Br2Co2O5Sr3 [Imm2] by r²SCAN+U+rVV10 -> magnetisation μ0M 0.00 T, energy gain of the FM state over the most stable alternative spin configuration -221 meV per magnetic atom
Cs3F9W2 [R3m] by r²SCAN+U -> magnetisation μ0M 0.00 T, energy gain of the FM state over the most stable alternative spin configuration -182 meV per magnetic atom
MoNbO6Ra2 [Fm-3m] by r2SCAN -> magnetisation μ0M 0.00 T
O6ReSr2Ti [Fm-3m] by r²SCAN+U -> magnetisation μ0M 0.00 T, absolute DOS spin polarization at EF 0.0 %
CaFe2O4 [Cmcm] by r²SCAN+U -> magnetisation μ0M 0.00 T, energy gain of the FM state over the most stable alternative spin configuration -110 meV per magnetic atom
CoLaO3 [P-1] by r2SCAN -> magnetisation μ0M 0.41 T; vs experiment: CoLaO3 (phase not stated): saturation moment per atom 0.14 μB (epitaxial film under tensile strain)
Ba2YRuO6 [Fm-3m] by r2SCAN -> magnetisation μ0M 0.00 T, energy gain of the FM state over the most stable alternative spin configuration -48.1 meV per magnetic atom
Sr2NiMoO6 [I4/m] by r²SCAN+U -> magnetisation μ0M 0.00 T, energy gain of the FM state over the most stable alternative spin configuration -3 meV per magnetic atom
NiO3Tc [R-3] by r²SCAN+U (remark: the magnetic order is undecided) -> magnetisation μ0M 0.00 T, energy gain of the FM state over the most stable alternative spin configuration -175 meV per magnetic atom
Cs3CoF6 [I4/m] by r²SCAN+U -> magnetisation μ0M 0.00 T, energy gain of the FM state over the most stable alternative spin configuration -1 meV per magnetic atom
Tl2MoSiF6 [Fm-3m] by r²SCAN+U -> magnetisation μ0M 0.00 T
AlMgMn2Ni4 [P4/mmm] by r2SCAN -> magnetisation μ0M 1.18 T, absolute DOS spin polarization at EF 38 %, energy gain of the FM state over the most stable alternative spin configuration 70 meV per magnetic atom